DFT results

formula  case  theory  Wiberg bond order between indium and the ammonia nitrogen  In–OH2 Wiberg bond index
[In(NH3)3(H2O)3]3+ in water  octahedral coordination, spin singlet  ωB97M-V/SMD//B3LYP-D4 with no outer waters  0.40  0.28